Calculated properties

crystal & space group & system & functional & remark & result \\
\hline
Ni(PF$_{3}$)$_{4}$ adsorbed on Ni-terminated δ-Ni$_{2}$Si(100) (axes b < a < c) & - & - & r2SCAN+rVV10//rev-vdW-DF2 & the same calculation in rev-vdW-DF2 missed its lab check; some starts fell apart, so it may be short-lived & adsorption energy (negative if bound) -0.83 eV; formation energy (against Ni(s), HF(g), PH3(g) and H2(g)) -9.06 eV \\
MgO & Fm$\bar{3}$m, #225 & point defect B$_{\mathrm{Mg}}$, charge 0, spin 1/2, about C3v symmetry, nucleus: B with 3 O at 1.53 Å and 3 Mg at 2.53 Å, part of the defect and with the most spin & DFT-HSE06 & - & quadrupole coupling eQVzz/h of ¹¹B -1.51 MHz; field-gradient asymmetry η 0.00; net spin on the atom (in its Voronoi cell) 0.664 electrons; net s spin on the atom (in its PAW sphere) 0.132 electrons; net p spin on the atom (in its PAW sphere) 0.277 electrons \\
a-SiO$_{2}$ with surface OH (rearranged structure) after OH → Cl exchange at 0.7 sites/nm² & - & surface area of 1.45 nm² per cell & RPBE//r2SCAN+rVV10 & one patch of a glass that a learned potential made & shift of the vacuum level from the unmodified surface (against the potential deep in the slab) 0.11 eV \\
clean Ru(0001) & - & reaction Ru(EtCp)(dmpd) → C14H19Ru* + H* (by C-H scission; Ru(EtCp)(dmpd) = (2,4-dimethylpentadienyl)(ethylcyclopentadienyl)ruthenium) at a full inhibitor layer of butanal (bound by butanal → C4H7O* + ½ H2; 3.8 per nm²), 10 Pa gas pressure, 1.57 nm² cell & transition-state theory on r2SCAN+rVV10 & not checked against measurements; with estimated vibrations & Arrhenius activation energy of the reaction from the adsorbed state (250 °C) 1.13 eV; log10 of the prefactor of the reaction from the adsorbed state in s⁻¹ (250 °C) 14.0; log10 of the rate constant of the reaction from the adsorbed state in s⁻¹ (250 °C) 3.1; log10 of the reverse rate constant in s⁻¹ (250 °C) 10.6; log10 of the reaction probability per collision (250 °C) -9.8 \\